At the PBEsol level, a (100)-oriented surface of AlIn₂Sb₃ (I4̄m2) (film 4.5 angstroms in thickness) shows an EA of 3.83 eV. According to PBE, a (010)-oriented surface of ZnMgO₂ (Cm) (film 4.9 angstroms in thickness) has an EA of 3.42 eV. At the HSE06 level, a (112̄0)-oriented surface of Pb₂SSe (R3̄m) (film 4.2 angstroms in thickness) shows an EA of 2.95 eV. According to PBEsol, a (110)-oriented slab of strontium difluoride (thickness ≈ 8 Å, Ca substituted for the outermost Sr) has an EA of 1.18 eV. According to PBEsol, a (010)-oriented surface of TiAg₂BaSe₄ (I222) (film 11.2 angstroms in thickness) has an EA of 4.79 eV. At the revTPSS level, a (112̄0)-oriented surface of Li₄SSe (R3̄m) (film 10.4 angstroms in thickness) shows an EA of 1.96 eV. At the PBEsol level, a (001)-oriented surface of BeInN (Cmce) (film 7.5 angstroms in thickness) shows an EA of 4.33 eV. At the PBEsol level, a (112̄0)-oriented surface of 2H-SiGe (3.9 Å film with H-terminated surfaces) shows an EA of 2.61 eV. According to PBE, the (110) surface of orthorhombic tridymite (SiO2) (C2221) (4.4 Å film) has an EA of 2.97 eV. As measured, SiO2 (amorphous) has an electron affinity of 0.9 eV (300 K, approximate). According to PBE+D3(BJ), a (112̄0)-oriented surface of ZnCdMg₂O₄ (R3m) (film 4.7 angstroms in thickness) has an EA of 3.88 eV. At the PBEsol level, the (11-20) surface of wurtzite InN (P63mc) (3.5 Å film) shows an EA of 4.45 eV. In the lab, InN (P63mc) shows an electron affinity of 5.8 eV. According to TPSS, the (110) surface of rock-salt RbH (Fm-3m) (16.8 Å film) has an EA of 0.72 eV. According to r2SCAN+rVV10, an ultrathin sheet of beta-CdH₂O₂ (3L) has an EA of 2.10 eV. At the vdW-DF-C09 level, an ultrathin sheet of 3R-molybdenum(IV) selenide (2L) (remark: doubtful) shows an EA of 4.15 eV. At the HSE06@PBE level, the (11-20) surface of CdHgS2 (R3m) (4.1 Å film) shows an EA of 3.82 eV. At the PBE level, a (100)-oriented surface of ZnNiAs₂Te₂ (Pmn2₁) (film 4.3 angstroms in thickness) shows an EA of 4.40 eV.